Task: estimate the r2SCAN meta-GGA result for lanthanum palladium oxide (La2PdO4) (P4/ncc).
Answer: mean atoms-in-molecules (AIM) charge on La 2.13 e, mean atoms-in-molecules (AIM) charge on Pd 0.72 e and mean atoms-in-molecules (AIM) charge on O -1.25 e

Q: What does r2SCAN+rVV10 give for calcium indium chloride (CaIn2Cl6) (C2/c)?
A: The mean atoms-in-molecules (AIM) charge on Ca is 1.61 e, the mean atoms-in-molecules (AIM) charge on In is 1.19 e and the mean atoms-in-molecules (AIM) charge on Cl is -0.66 e.

Q: What does r2SCAN meta-GGA give for Y4Co3Ge8 (Pmm2)?
A: The mean atoms-in-molecules (AIM) charge on Y is 1.69 e, the mean atoms-in-molecules (AIM) charge on Co is -0.57 e and the mean atoms-in-molecules (AIM) charge on Ge is -0.63 e.

Q: What does r2SCAN+rVV10 give for C8H20Cl3NPd (C2/m)?
A: The mean atoms-in-molecules (AIM) charge on N is -0.99 e, the mean atoms-in-molecules (AIM) charge on H is 0.05 e, the mean atoms-in-molecules (AIM) charge on Pd is 0.66 e, the mean atoms-in-molecules (AIM) charge on C is 0.11 e and the mean atoms-in-molecules (AIM) charge on Cl is -0.50 e.

Q: What does r2SCAN+rVV10 give for rutile-type calcium chloride?
A: The mean atoms-in-molecules (AIM) charge on Ca is 1.61 e and the mean atoms-in-molecules (AIM) charge on Cl is -0.81 e.

Q: What does r2SCAN+rVV10 give for C16H16N2O4S (P21)?
A: The mean atoms-in-molecules (AIM) charge on C is 0.02 e, the mean atoms-in-molecules (AIM) charge on H is 0.07 e, the mean atoms-in-molecules (AIM) charge on O is -0.92 e, the mean atoms-in-molecules (AIM) charge on N is -0.44 e and the mean atoms-in-molecules (AIM) charge on S is 3.16 e.

Q: What does r2SCAN+U give for Ni5V(PO4)6 (R3)?
A: The mean atoms-in-molecules (AIM) charge on Ni is 1.51 e, the mean atoms-in-molecules (AIM) charge on V is 2.45 e, the mean atoms-in-molecules (AIM) charge on P is 3.89 e and the mean atoms-in-molecules (AIM) charge on O is -1.39 e.

Q: What does r2SCAN meta-GGA give for HfVPd14 intermetallic (P4/mmm)?
A: The mean atoms-in-molecules (AIM) charge on Hf is 1.87 e, the mean atoms-in-molecules (AIM) charge on V is 1.31 e and the mean atoms-in-molecules (AIM) charge on Pd is -0.23 e.

Task: estimate the r2SCAN meta-GGA result for calcium palladium germanide (Ca4PdGe) (C2/c).
Answer: mean atoms-in-molecules (AIM) charge on Ca 1.24 e, mean atoms-in-molecules (AIM) charge on Pd -2.30 e and mean atoms-in-molecules (AIM) charge on Ge -2.65 e

Q: What does r2SCAN meta-GGA give for Zr2Cu4GaAl (P-3m1)?
A: The mean atoms-in-molecules (AIM) charge on Zr is 1.57 e, the mean atoms-in-molecules (AIM) charge on Cu is -1.04 e, the mean atoms-in-molecules (AIM) charge on Ga is -0.22 e and the mean atoms-in-molecules (AIM) charge on Al is 1.22 e.

Q: What does r2SCAN meta-GGA give for scandium hafnium platinum germanide (ScHfPt4Ge2) (Amm2)?
A: The mean atoms-in-molecules (AIM) charge on Sc is 1.71 e, the mean atoms-in-molecules (AIM) charge on Hf is 1.93 e, the mean atoms-in-molecules (AIM) charge on Pt is -1.03 e and the mean atoms-in-molecules (AIM) charge on Ge is 0.24 e.

Task: estimate the r2SCAN meta-GGA result for Ni3Te2Se4 (C2/m).
Answer: mean atoms-in-molecules (AIM) charge on Ni 0.40 e, mean atoms-in-molecules (AIM) charge on Te 0.10 e and mean atoms-in-molecules (AIM) charge on Se -0.35 e

Task: estimate the r2SCAN meta-GGA result for Pd2AgB (R3m).
Answer: mean atoms-in-molecules (AIM) charge on Pd -0.15 e, mean atoms-in-molecules (AIM) charge on Ag 0.02 e and mean atoms-in-molecules (AIM) charge on B 0.27 e

Task: estimate the r2SCAN meta-GGA result for strontium actinium nitride (Sr3Ac2N4) (C2/m).
Answer: mean atoms-in-molecules (AIM) charge on Sr 1.40 e, mean atoms-in-molecules (AIM) charge on Ac 1.66 e and mean atoms-in-molecules (AIM) charge on N -1.88 e

Q: What does r2SCAN meta-GGA give for Ni5AgGa4 intermetallic (P4/mmm)?
A: The mean atoms-in-molecules (AIM) charge on Ni is -0.27 e, the mean atoms-in-molecules (AIM) charge on Ag is -0.09 e and the mean atoms-in-molecules (AIM) charge on Ga is 0.35 e.

Q: What does r2SCAN meta-GGA give for BaMgPt2In (I-4m2)?
A: The mean atoms-in-molecules (AIM) charge on Ba is 1.29 e, the mean atoms-in-molecules (AIM) charge on Mg is 1.54 e, the mean atoms-in-molecules (AIM) charge on Pt is -1.59 e and the mean atoms-in-molecules (AIM) charge on In is 0.34 e.